Computed values

Ta2AuAl (P4/mmm, No. 123)
functional: PBEsol
compression modulus: 190 GPa

PdAuAgCu (P4mm)
functional: PBEsol
compression modulus: 163 GPa

Ca2Pt3Cu (R-3m, No. 166)
functional: PBEsol
compression modulus: 133 GPa

VCo3Si4 (R3, No. 146)
functional: PET-OMat-S (machine-learned potential)
compression modulus: 186 GPa

La3P2S (P-3m1, No. 164)
functional: PBEsol
compression modulus: 81 GPa

IrNi2InB (P4/mmm, No. 123)
functional: PBEsol
compression modulus: 210 GPa

Ga2O3 (R3m, No. 160)
functional: r2SCAN
compression modulus: 212 GPa
measured: Ga2O3 (β, C2/m): bulk modulus 185 GPa (Voigt average from measured single-crystal stiffnesses)

AuAlS2 (P63/mmc, No. 194)
functional: PBEsol
compression modulus: 86 GPa